{"formula": "4H-SiC", "sg": "P63mc", "case": "Si on C's site next to interstitial F, 4H polytype, charge -1, on the C site with 4 Si at 1.88 to 1.90 Å, atom: F with 4 Si at 1.86 to 2.23 Å and 5 C at 2.28 to 2.36 Å, part of the defect", "xc": "r2SCAN ΔSCF", "remark": "such values missed their lab check, which had only other elements", "F 1s core-level binding energy shift relative to substitutional F on the C site in charge state +1 [eV]": -3.08, "initial-state F 1s binding-energy shift with respect to the F_C defect with charge +1 [eV]": -2.98, "final-state component of the F 1s CLS (vs. F_C with q = +1) [eV]": -0.10}
{"formula": "clean m-HfO₂(1̄11)", "case": "C atom (in C5HF6O2; bonded to 3 F and C; C-F 1.32 to 1.38 Å, C-C 1.53 Å) of reacted hexafluoroacetylacetone (enol) (split into C5HF6O2 (on Hf) and H (on O)), coverage 0.76 × 10¹⁴ cm⁻²", "xc": "r2SCAN+rVV10", "remark": "other products may be lower", "height relative to the topmost heavy atom of the surface before adsorption [angstrom]": 2.2}
{"formula": "Si-Si bond cleavage in SiH₂(SiH₃)-SiH₃ (a cluster model of silicon) by HCl in aqueous solution", "case": "adduct-free direct pathway, 1 M etchant as a preformed complex, 3 added explicit waters", "xc": "ωB97M-V/SMD//B3LYP-D4", "remark": "this method missed its lab check; the change with temperature is unreliable", "activation free energy at 80 °C (largest rise from the reactants or any earlier minimum) [kJ mol⁻¹]": 133.2, "lg(k/s⁻¹) per bond from Eyring theory at 80 °C and c(preassociated etchant) = 1 mol/L": -6.8}
{"formula": "SiBr₃ adsorbed on the Si-terminated (101̄1) surface of hexagonal MoSi₂", "xc": "rev-vdW-DF2", "remark": "the surface itself rearranges", "total net Bader charge summed over the adsorbate atoms [e]": -0.41, "work-function difference between the surface with and without the adsorbate, one adsorbate per 1.07 nm² [eV]": -0.20, "highest unscaled harmonic adsorbate frequency ω_max [cm⁻¹]": 419}
{"formula": "elementary step CH₃C(CH₂)CH₂* + * → CH₃C(CH)CH₂* + H* on RuAl(100) with Al termination", "xc": "optB88-vdW//rev-vdW-DF2", "remark": "the same calculation in rev-vdW-DF2 missed its lab check", "ETS − EIS, with the adsorbed reactant as initial state [eV]": 1.52}
{"formula": "Nb", "sg": "Im-3m", "case": "Co on Nb's site", "xc": "DFT (PBEsol)", "remark": "this method missed its lab check", "isotropic elastic dipole (positive for lattice expansion) [eV]": -9.2}
{"formula": "gaseous CH3C(NH)NH2", "xc": "PBE0-D3(BJ)", "permanent dipole moment [D]": 2.96, "HOMO level [eV]": -6.93, "calculated HOMO/LUMO gap, ΔE(H-L) [eV]": 6.58, "zero-point energy, E_ZPE [kJ mol⁻¹]": 227.2, "S° at 298 K [J/(mol K)]": 297}
{"formula": "2H-WS₂", "case": "La on the W site", "xc": "r2SCAN+rVV10", "remark": "this charge state isn't settled", "d_min(La–S), q = 0 [angstrom]": 2.67, "La dopant offset from the lattice site at q = 0 [angstrom]": 0.02}